Within r²SCAN, B migration by the interstitial mechanism in AuAl2 [Fm-3m] (at rest B takes a site of Au and pushes that atom out, at the highest saddle for diffusion in three dimensions, B next to 6 Al and 2 Au) is found to have a minimum B-Al distance of 2.17 Å, a minimum B-Au distance of 2.40 Å, a separation of the boron atom from the closest ideal B-neighboring aluminum lattice site of 1.92 Å and a jump length λ of the boron atom of 2.26 Å.